Computed values

* NaCuClI (space group P3m1), neutral Cl-on-I antisite, 36-atom cell, from the pure elements: GGA-PBEsol E_f -0.2 eV
* ZrCo6Si4 (space group P-6m2), V_Si (q = 0) center (9-fold site), 33-atom cell, μ_i = μ_i(pure element): LDA (remark: doubtful: it includes the strain energy of another functional's geometry) E_f 4.9 eV
* AuCu3-type Pb3U (space group Pm-3m), V_U (q = 0) center, 32-atom host supercell, U-rich regime: SevenNet-l3i5 (machine-learned potential) (remark: not the ground state) E_f -0.3 eV
* Co3Ni4Al7 (space group Pm), neutral Al vacancy (site 1 of 7), 28-atom cell, from the pure elements: PET-OMat-S (machine-learned potential) E_f 2.7 eV
* Zn2HgSSe2 (space group P3m1), S_Se (q = 0) center (next to 3 Hg and 1 Zn), 24-atom cell, μ_i = μ_i(pure element): HSE06 E_f -0.1 eV
* In3Pt2RhLa3 (space group P31m), In_i (q = 0) center, 27-atom cell, μ_i = μ_i(pure element): r²SCAN (remark: doubtful: a label or description may not fit the structure that was computed) E_f 2.2 eV
* Mn4V2GeSi (space group P4/mmm), neutral vanadium-on-germanium antisite, 32-atom cell, μ_i = μ_i(pure element): GAM (remark: doubtful: it includes the strain energy of another functional's geometry) E_f 0.6 eV
* V4Cr3Ga (space group P4/mmm), neutral Cr-on-Ga antisite, 32-atom cell, from the pure elements: r²SCAN+rVV10 E_f 0.8 eV
* ZrHfCS (space group R3m), Zr_Hf (q = 0) center, 28-atom cell, μ_i = μ_i(pure element): r²SCAN+SOC (remark: doubtful: it includes the strain energy of another functional's geometry) E_f -0.1 eV
* CdAuCsSe2 (space group C2/m), Cd_Au (q = 0) center, 30-atom cell, μ_i = μ_i(pure element): GGA-PBEsol E_f 0.7 eV
* AlIn3Pd4 (space group R3), V_Al (q = 0) center, 32-atom cell, μ_i = μ_i(pure element): r²SCAN+rVV10 (remark: doubtful) E_f 2.7 eV
* IrAl5 (space group I4/mcm), neutral Ir vacancy, 48-atom cell, Al-rich: optB88-vdW (remark: doubtful: it includes the strain energy of another functional's geometry) E_f 0.9 eV